Computed values

GaRhLa in #194, (11-20)-oriented surface, film thickness 6.5 Å by SOGGA (remark: doubtful: the cell's symmetry or starting geometry may have kept it from a lower structure) -> work function 3.4 eV
Sc4Ge2O in I4/mmm, (100) surface, 10.3 Å film by LDA -> work function 3.4 eV